First-principles data

At the r²SCAN+rVV10 level, an In monomer on bare NiAl(110) shows a distance to the nearest Ni atom (at the easiest hop's saddle) of 2.54 Å, a height above the clean surface's outermost atom (at the easiest hop's saddle) of 2.40 Å, a Bader charge (at the easiest hop's saddle) of 0.36 e and a magnitude of its Hirshfeld spin moment (at the easiest hop's saddle) of 0.00 μB.